Computed values

We ran DD-r2SCAN on an O dopant on a N site (ON) in β-N4Si3 (P63/m) (on the N site with 3 Si neighbours at a mean 1.73 Å, net spin 0 μB at charge +1 and 1 μB at charge 0) (remark: one charge is never the lowest (negative U); one vibration describes it poorly; from an extrapolated curve; such barriers missed their lab check, and real ones can be far lower) and found that its E_b,n (classical, CC diagram, q = +1 before capture) is 0.15 eV, its electron capture barrier from Marcus theory (initial charge state +1) is 0.03 eV and its Marcus barrier for hole capture in charge state 0 is 0.25 eV.

When a vacancy of Ga next to interstitial H in wurtzite GaN (P63mc) (net spin 1 μB at charge +1 and 2 μB at charge 0) is calculated with HSE06 (remark: the spin is unsure; may be a broken-symmetry spin state; from an extrapolated curve; such barriers missed their lab check, and real ones can be far lower), the classical barrier for hole capture at charge state 0 (configuration-coordinate diagram) is 0.00 eV.

We ran HISS on a lattice vacancy paired with substitutional B (VSi–BSi) in diamond cubic Si (Fd-3m) (net spin 1 μB at charge 0 and 2 μB at charge -1) (remark: the spin is unsure; the carrier changes its orbital on the way; from an extrapolated curve; such barriers missed their lab check, and real ones can be far lower) and found that its E_b,n (classical, CC diagram, q = 0 before capture) is 0.04 eV and its classical barrier for hole capture at charge state -1 (configuration-coordinate diagram) is 0.75 eV.

We ran r2SCAN on a vacancy of Hf in monoclinic HfO2 (P21/c) (net spin 0 μB at charge -2 and 1 μB at charge -3, in a metastable form at charge -3) (remark: one charge is never the lowest (negative U); one vibration describes it poorly; from an extrapolated curve; such barriers missed their lab check, and real ones can be far lower) and found that its E_b,n (classical, CC diagram, q = -2 before capture) is 0.11 eV.

We ran DD-r2SCAN on a Mn dopant on a Ga site (MnGa) in GaInO4Zn (P2/m) (with its cations ordered, net spin 2 μB at charge +2 and 3 μB at charge +1) (remark: from an extrapolated curve; such barriers missed their lab check, and real ones can be far lower) and found that its E_b,n (classical, CC diagram, q = +2 before capture) is 0.83 eV, its electron capture barrier from Marcus theory (initial charge state +2) is 1.26 eV and its Marcus barrier for hole capture in charge state +1 is 0.11 eV.

When a Co interstitial (Co(i)) in alpha-Al2O3 (R-3c) (net spin 2 μB at charge +1 and 1 μB at charge 0) is calculated with DD-r2SCAN (remark: one charge is never the lowest (negative U); from an extrapolated curve; such barriers missed their lab check, and real ones can be far lower), the E_b,n (classical, CC diagram, q = +1 before capture) is 0.28 eV and the electron capture barrier from Marcus theory (initial charge state +1) is 0.25 eV.

When F on C's site in 4H-SiC (P63mc) (on the quasi-cubic site of C, net spin 0 μB at charge +1 and 1 μB at charge 0) is calculated with HSE06 (remark: from an extrapolated curve; such barriers missed their lab check, and real ones can be far lower), the E_b,n (classical, CC diagram, q = +1 before capture) is 0.02 eV, the electron capture barrier from Marcus theory (initial charge state +1) is 0.04 eV and the Marcus barrier for hole capture in charge state 0 is 2.30 eV.

When a vacancy of Si in alpha-quartz SiO2 (P3221) (net spin 0 μB at charge -2 and 1 μB at charge -3) is calculated with r2SCAN (remark: a lower electronic state was found; an unsure charge correction; one vibration describes it poorly; such barriers missed their lab check, and real ones can be far lower), the E_b,n (classical, CC diagram, q = -2 before capture) is 0.20 eV.